Simulation summary

DFT-r2SCAN gives Ga1 In1 P2 [Cmmm, no. 65] (at 1.5 GPa) a volume of 23.7 Å³ per atom.

GW (G0W0 from r²SCAN) predicts that wurtz-stannite copper zinc silicon sulfide (+0.75% uniaxial strain along [001]) has a calculated smallest direct gap of 2.266 eV. Experimentally, unstrained Cu2ZnSiS4 (wurtz-stannite, Pmn21) has a smallest direct gap of 3.32 eV (300 K).

DFT-r2SCAN gives O6 P2 Pd1 [Pmna, no. 53] (-1.5% uniaxial strain along [100]) an energy relative to the unstrained cell of 1.111 meV/atom and a uniaxial stress, positive in tension of -1.712 GPa.

SCAN gives Cs4KF5 [I4] a calculated band gap of 6.09 eV.